DFT results

Crystal & Symmetry & Case & Theory & Remark & ²⁷Al quadrupolar coupling constant [MHz] & Electric field gradient asymmetry parameter & Voronoi spin population of the atom [electrons] & s-orbital spin population in the atom's PAW sphere [electrons] & p-projected spin magnetization within the atom's PAW sphere [electrons] & Integrated d spin density inside the atomic PAW sphere [electrons] \\
\hline
α-alumina & R3̄c, rhombohedral & hydrogen interstitial defect adjacent to a substitutional carbon impurity at the aluminum site (Hᵢ–C_{Al}), charge +1, spin 1/2, about C1 symmetry, nucleus: Al with 6 O at 1.76 to 2.17 Å, 3.14 Å from the atom with the most spin & HSE06 & this charge is never the stable one & 8.01 & 0.89 & 0.007 & 0.002 & 0.002 & 0.001 \\